Simulation summary

AlInO3 (C2/m) was studied in LDA (remark: doubtful: it includes the strain energy of another functional's geometry), where its energy of mixing from In2O3 and Al2O3 in the C2/m structure equals 0.409 meV/atom.